Within r2SCAN+rVV10, a film of trigonal platinum diselenide (0001) on orthorhombic AlGaN2 (110) [wurtzite (10-10)] is found to have a shortest interatomic distance across the interface of 2.56 Å and an interface dipole potential step ΔV of -0.0347 eV.